ZnCo4 [#87] | r2SCAN-L (remark: doubtful: it includes the strain energy of another functional's geometry) | heat of formation 0.0 eV per atom
TiZr2GeO8 [#35], neutral point defect V_Zr (site 2 of 2), 24-atom cell, from the pure elements | LDA (remark: doubtful: it includes the strain energy of another functional's geometry) | defect formation energy 16.6 eV